Computed values

When O/Al3Ta(110) adlayer system with atomic O on the Al termination (1.4 nm² cell) is calculated with rev-vdW-DF2 (remark: not checked against measurements; lies above a mixture of thinner and denser layers in rev-vdW-DF2), the average formation energy per adsorbate at a coverage of 4.3 nm⁻², relative to gas-phase O2 is -4.09 eV, the average formation energy per adsorbate at a coverage of 8.6 nm⁻², relative to gas-phase O2 is -4.00 eV and the average formation energy per adsorbate at a coverage of 10.8 nm⁻², relative to gas-phase O2 is -4.02 eV.
When a layer of adsorbed CH on silicon-terminated NiSi2 (111) (1.15 nm² cell) is calculated with r2SCAN+rVV10//rev-vdW-DF2 (remark: not checked against measurements), the average formation energy per adsorbed species at 0.9 per square nanometre, relative to CH4 and H2 in the gas phase is 2.12 eV.
We ran rev-vdW-DF2 on δ-Ni2Si(100) (axes b < a < c), Ni-terminated, with an atomic N adlayer (1.05 nm² cell) (remark: not checked against measurements; the surface itself rearranges) and found that its average formation energy per adsorbate at a coverage of 5.7 nm⁻², relative to gas-phase N2 is 0.31 eV.
We ran optB88-vdW//rev-vdW-DF2 on an adlayer of Cp on Si-terminated hexagonal MoSi2(10-11) (1.78 nm² cell) (remark: not checked against measurements; lies above a mixture of thinner and denser layers in rev-vdW-DF2) and found that its average formation energy per adsorbed species at 1.1 per square nanometre, relative to CH4 and H2 in the gas phase is 5.54 eV.
We ran rev-vdW-DF2 on CHC-covered Co/Si-terminated CoSi2(110) (1.21 nm² cell) (remark: not checked against measurements; the surface itself rearranges; at best metastable in rev-vdW-DF2) and found that its average formation energy per adsorbed species at 9.9 per square nanometre, relative to CH4 and H2 in the gas phase is 3.74 eV.
We ran RPBE//rev-vdW-DF2 on cyclopentadienyl adsorbates on rhodium (211) (1.07 nm² cell) (remark: not checked against measurements; a forced packing, past saturation) and found that its average formation energy per adsorbed species at 4.7 per square nanometre, relative to CH4 and H2 in the gas phase is 6.97 eV.
We ran r2SCAN+rVV10//rev-vdW-DF2 on an adlayer of CuCp on Cu(111) (1.41 nm² cell) (remark: not checked against measurements) and found that its mean formation energy per adsorbate at 0.7 per nm², against Cu(s), CH4(g) and H2(g) is 6.39 eV, its mean formation energy per adsorbate at 1.4 per nm², against Cu(s), CH4(g) and H2(g) is 6.27 eV, its mean formation energy per adsorbate at 2.1 per nm², against Cu(s), CH4(g) and H2(g) is 6.23 eV, its mean formation energy per adsorbate at 2.8 per nm², against Cu(s), CH4(g) and H2(g) is 6.26 eV, its mean formation energy per adsorbate at 3.5 per nm², against Cu(s), CH4(g) and H2(g) is 6.40 eV and its mean formation energy per adsorbate at 5.0 per nm², against Cu(s), CH4(g) and H2(g) is 6.64 eV.
When CHC-covered Al/Sc-terminated Al3Sc(111) (1.16 nm² cell) is calculated with RPBE//rev-vdW-DF2 (remark: not checked against measurements; the surface itself rearranges; lies above a mixture of thinner and denser layers in rev-vdW-DF2), the average formation energy per adsorbed species at 5.2 per square nanometre, relative to CH4 and H2 in the gas phase is 3.86 eV and the average formation energy per adsorbed species at 8.6 per square nanometre, relative to CH4 and H2 in the gas phase is 4.24 eV.